Computed values

According to PBEsol, NiYSe (Amm2) has a mean density of states in a window of roughly ±0.4 eV centred on EF of 0.503 states/eV per atom, a Hill-averaged shear modulus GH of 62.67 GPa, an E_VRH of 159.3 GPa, a highest Gamma-point phonon wavenumber of the calculated cell of 283.4 cm-1, a Hill-averaged Poisson ratio of 0.271 and a polycrystalline P-wave velocity of 5.278 km/s.

According to r²SCAN, ordered Nb0.25Ta0.75 (Immm) (pressurized to 8 GPa) has a lowest Γ-point phonon frequency excluding acoustic modes (imaginary reported as negative) of 106.5 cm-1.

According to PBEsol, TiSi4TaC6 (P3m1) (remark: doubtful) has a bulk resistivity at room temperature of 155.8 μΩ-cm.

According to r²SCAN, In3Al2NSb4 (Imm2) has a mean density of states in a window of roughly ±0.2 eV centred on EF of 0.066 states/eV per atom.

According to PBEsol, Li2In2Se3Te (C2) has an enthalpy of formation of -0.77 eV atom⁻¹.

At the BEEF-vdW level, TaNb2Cu6In3 (Cmmm) shows a mean density of states in a window of roughly ±0.4 eV centred on EF of 0.518 states/eV per atom.

At the LDA level, YTlSnI6 (P312) (same cell size and shape as YTlGeI6) shows a calculated minimum direct band gap of 2.339 eV.

At the LDA (VWN) level, LaAlSeS (Pm) shows an effective mass of electrons of 0.60 m0.

At the LDA level, Cu2TlAlTe4 (I-42m) (remark: doubtful: it includes the strain energy of another functional's geometry) shows an enthalpy of formation of -0.17 eV atom⁻¹.

According to PBEsol, Li2AlIrO4 (P2/m) (under biaxial strain of -2% in the (100) plane) has a lowest Γ-point phonon frequency excluding acoustic modes (imaginary reported as negative) of 161.1 cm-1, a mean electronic dielectric constant ε∞ of 4.496 and a static refractive index n(0) averaged over directions of 2.120.

According to rVV10, NbWO4 (P2/m) has a mean density of states in a window of roughly ±0.2 eV centred on EF of 0.553 states/eV per atom.

According to r²SCAN, YOs2P2 (I4/mmm) has a lowest Γ-point phonon frequency excluding acoustic modes (imaginary reported as negative) of 50.80 cm-1.

At the PBEsol level, ordered Mg0.5Cd0.5O (Pmmn) shows a mean atomic volume of 11.3 A^3/atom.

According to r²SCAN, Rh7Ga (Fm-3m) (uniaxially strained by +2.4% along [001]) has a mean atomic volume of 13.8 A^3/atom.

According to PBEsol, ZnInAlS4 (I-4) has a static εr of 9.0.

According to SevenNet-0+D3(BJ) (machine-learned potential), CuSiO3 (Pmma) (under biaxial strain of +0.5% in the (001) plane) (remark: not the ground state) has a lowest Γ-point phonon frequency excluding acoustic modes (imaginary reported as negative) of 54.56 cm-1.

According to PBEsol, Ba2CuO3 (Immm) (uniaxially strained by -1% along [001]) has a lowest Γ-point phonon frequency excluding acoustic modes (imaginary reported as negative) of 88.79 cm-1.

According to r²SCAN+SOC, CuZn3Te4 (P-43m) (under biaxial strain of +2% in the (110) plane) (remark: doubtful: the k-mesh, or the interpolation on it, may be too coarse) has a mean density of states in a window of roughly ±0.2 eV centred on EF of 0.462 states/eV per atom.

According to PBEsol, YScPt4Al2 (P-6m2) has an enthalpy of formation of -1.16 eV atom⁻¹.

At the LDA+U level, VGaF6 (R-3) shows a maximum site-projected spin moment of 1.845 μB.

At the SevenNet-0 (machine-learned potential) level, SbPSe (Immm) shows a mean atomic volume of 22.8 A^3/atom.

According to PBEsol, BaHN (Pnma) has a mean atomic volume of 17.1 A^3/atom.

According to MS0, Y3CuIn2Al3 (P-62m) has a mean atomic volume of 21.7 A^3/atom.

At the SevenNet-l3i5 (machine-learned potential) level, SrSnF6 (P312) shows an enthalpy of formation of -3.11 eV atom⁻¹.